Computed values

Formula	Symmetry	Case	Functional	Remark	Result
TaIr	-	(101) film, about 11 Å thick ({210} on the underlying cubic axes)	r2SCAN	-	E_vac − EF 4.86 eV
InAlAsSb	Cm	neutral Sb vacancy (site 1 of 4), 32-atom cell, from the pure elements	HSE06	doubtful: it includes the strain energy of another functional's geometry	formation energy E_f 3.23 eV
AgLiSc4Zn2	C2/m	-	PBEsol	-	computed band-gap energy 0.00 eV
C3GeSi3Sn	Pm	Sb_Sn center, 1 in 4	r2SCAN	-	DOS within ~0.4 eV of EF 0.078 states/eV per atom
O9Ti5	P-1	Zr_Ti center (site 6 of 6), 1 in 10	PBEsol	-	DOS within ~0.4 eV of EF 0.566 states/eV per atom; spin polarization near EF 10.47 %; net spin magnetization integrated over the cell 0.945 μ_B; largest on-site spin moment 0.175 μ_B
AgBr3Rb2	Pnma	Pt_Ag center, 1 in 8	r2SCAN	-	net spin magnetization integrated over the cell 1 μ_B; largest on-site spin moment 0.681 μ_B
Ag2GeHgS3Te	Cm	-	mBEEF	-	conduction-band effective mass 0.10 mₑ
SrCa2Cu2	Cc	neutral Cu-on-Ca antisite (3-fold site), 30-atom cell	LDA	-	DOS within ~0.4 eV of EF 0.606 states/eV per atom
CoNi3(11-20) surface	P-6m2	3.7 Å film	PBEsol	-	E_vac − EF 4.61 eV
HfN2Zr	Pmmn	-	r2SCAN	-	cell length a 3.164 angstrom; cell parameter along the b axis 5.458 angstrom; lattice parameter c 5.485 angstrom; density ρ 10.44 g/cc; mean NN distance 2.267 angstrom; min. internuclear distance 2.256 angstrom
Ga4HfV2	I4/mmm	-	PET-OMAD-S (machine-learned potential)	-	formation enthalpy -0.40 eV per atom
AsMg2PPt5	P4mm	-	HSE03	-	computed band-gap energy 0.00 eV
CGeNbZr(11-20) surface	P-3m1	8.1 Å film	rev-vdW-DF2	-	DOS within ~0.2 eV of EF 0.552 states/eV per atom
Ca2SrZn2	Cmmm	-	r²SCAN+SOC	-	DOS within ~0.2 eV of EF 0.780 states/eV per atom
BiGaGe3Te6	Cm	V_Ge^{0} center (site 2 of 3), 33-atom cell, from the pure elements	r²SCAN+rVV10	-	formation energy E_f 0.79 eV
Ca2InPd4Sn	P-3m1	-	PBEsol	-	formation enthalpy -0.70 eV per atom